Calculated properties

r²SCAN ΔSCF on r²SCAN+rVV10 geometries predicts that a Ge atom (in GeH2; bonded to 2 H, and to Co and Si of the surface) of reacted GeH4 (split into GeH2 (on Co and Si) and 2 × H (on Si)) on (111)-oriented CoSi2 with a bare surface ending in the atomic planes Si, Co, Si (at a coverage of 0.91/nm²) (remark: not checked against measurements; a 3p hole stands in for the 3d one; other products may be lower) has a Ge 3d5/2 binding energy shift relative to Ge bonded to 4 H in gas-phase GeH4, with the work function of the adsorbate-free surface added of -1.96 eV, an initial-state Ge 3d5/2 CLS vs Ge bonded to 4 H in GeH4(g), after adding Φ of the adsorbate-free surface of 1.47 eV and a final-state (FS) term of the Ge 3d5/2 CLS (ref. Ge bound to 4 H in GeH4 gas, adsorbate-free surface WF added) of -3.43 eV.